otherwise hydrogen-covered silicon (110) face, band of the antisymmetric Si-H stretch of SiH3 bonded to Si (one mode per cell) at the reacting site after the step Si2H6(g) → Si2H5* + H* (at two bonded surface atoms (bare Ge and bare Ge)), 1.3 nm² supercell | rev-vdW-DF2 (remark: the product may have lower forms) | vibrational frequency in the harmonic approximation: 2156 1/cm
amorphous SiO2 surface with 4.1 OH groups per nm², band of the bend of OH bonded to Si (the 3rd highest in wavenumber of 4 such; one mode per cell) at the reacting site after the step O-H* + O-MoCl4* → (O)2MoCl3* + HCl (earlier: MoCl5 binds at O-H and loses Cl as HCl), 1.5 nm² supercell | DFT-PBEsol (remark: such values missed their lab check in r2SCAN+rVV10; one small patch, and a learned potential made the glass; the product may have lower forms) | vibrational frequency in the harmonic approximation: 828 1/cm
(0001) surface of β-Si3N4 bearing 6.0 NH2 and 6.0 NH per square nanometer, band of the rock of CH3 bonded to Si (2 modes per cell) at the reacting site after the step N-H* + SiMe2(NMe2)2 → N-SiMe(NMe2)2* + CH4, 1.5 nm² supercell | rev-vdW-DF2 (remark: such values missed their lab check in r2SCAN+rVV10; the product may have lower forms) | intensity-weighted mean harmonic frequency: 794 1/cm
monoclinic hafnium dioxide (space group P21/c), Y–N defect pair (YHf–NO), charge +4, at a 3-fold site of O, C1 symmetry, local vibrational mode: the highest of 3, mainly a stretch of O-N | HSE06 at r2SCAN's lattice (remark: its lab check passed, but had no case like this) | vibrational frequency in the harmonic approximation: 1475 1/cm